Task: estimate the GGA-PBEsol result for rutile-phase TiO₂ ((110) film at +3% biaxial strain, space group Ima2, the ideal rutile cell's axes a ≤ b, single domain at 0 K and fixed strain) (remark: the same calculation in r2SCAN+rVV10 missed its lab check; the cell is polar, so this may be a frozen ferroelectric's response; undoped rutile TiO2 comes out much too soft).
Answer: mean static relative permittivity 208, out-of-plane static κ 109, static dielectric tensor component ε_aa 125, total (electronic + ionic) dielectric constant along b 125 and zero-frequency relative permittivity for E ∥ c 372

Task: estimate the r²SCAN result for an O atom (bonded to 1 In and 3 Zn; 3.57 Å from the defect) at an O vacancy (charge 0; the missing O was bonded to 2 In and 2 Zn; nearest metals In at 1.4 Å, Zn at 2.2 Å, Zn at 2.6 Å, Zn at 2.6 Å and In at 2.7 Å) in amorphous oxide with a metal composition of In:Ga:Zn = 5:1:6 (remark: not checked against measurements; a learned potential made the glass; with the core hole its sign may differ).
Answer: initial-state O 1s core-level binding energy shift relative to the O average in the defect-free film 0.38 eV and O 1s binding energy shift without final-state effects, relative to the same atom in the absence of the defect 0.09 eV

Q: What does transition-state theory on r²SCAN+rVV10 give for the reaction Si-O + NH3 → Si-NH2 + H-O of one molecule with one Si-O bond in B/P co-doped amorphous silica (3 B and 2 P per 14 Si, Si₂₈B₆P₄O₇₅ supercell) (one typical bond, r = 1.61 Å, θ(Si–O–Si) = 150°, nearest neighbors of attacked Si: 4 O, of leaving O: 2 Si) (remark: not checked against measurements; the glass is a bond-switching model; other bonds change too; may be several orders of magnitude too high; no tunnelling or back reaction)?
A: The log10(r/s⁻¹) for the per-bond rate r at 25 °C and an equilibrium gas pressure of 1 bar is -26.3.

Task: estimate the r²SCAN-D4//ωB97X-D3(BJ) result for the gas-phase insertion NbCl5 + SiH2 → Nb(SiH2Cl)Cl4 (remark: the same calculation in ωB97M-V missed its lab check on transition metals' reaction enthalpies).
Answer: enthalpy of reaction at 298 K -230.7 kJ/mol

Q: What does PBE0-D3(BJ) give for gaseous Ta(tBu)Cl4?
A: The distance from the central Ta to the ligand C atom is 2.146 angstrom, the shortest Ta-Cl bond in the coordination sphere of the central atom is 2.294 angstrom, the max. Ta-Cl bond length (central atom to ligand) is 2.320 angstrom, the IAO atomic charge at the Ta centre is 1.35 e and the Q_Bader of the central Ta is 2.50 e.

Q: What does RPBE on rescaled rev-vdW-DF2 geometries give for a substitutional N impurity at a lattice site 3.6 Å beneath the (100) surface of Cu (optimized geometry has N off its nominal site) (remark: the same calculation in rev-vdW-DF2 missed its lab check on pure metals)?
A: The substitution energy of N for Cu (N referenced to gas-phase NH₃ minus 3/2 H₂, Cu to solid Cu) is 3.78 eV and the segregation energy ΔE_seg referenced to a like site 5.4 Å beneath the surface (negative values favour this site) is 0.01 eV.

Task: estimate the RPBE//rev-vdW-DF2 result for the surface reaction MoO₂I₂(ads) + Al(ads) → MoO₂I(ads) + AlI(ads) on Mo(321).
Answer: activation barrier from reactants adsorbed at infinite separation 0.26 eV

Task: estimate the r²SCAN + Boltzmann transport with electron-phonon scattering result for hexagonal PtPb (remark: this method missed its lab check on Hall coefficients for a constant mean free path).
Answer: ordinary Hall coefficient R_0 at 295 K in a weak field parallel to a (negative for electron-like carriers) -0.361 ×10⁻¹⁰ m³/C, ordinary weak-field Hall coefficient at 295 K with the field along the c axis (negative for electron-like carriers) -0.340 ×10⁻¹⁰ m³/C, orientation-averaged normal Hall coefficient at 295 K (low field, negative for n-type conduction) -0.354 ×10⁻¹⁰ m³/C and phonon-limited Hall mobility at 295 K from direction-averaged transport coefficients 2.2 cm²/(V s)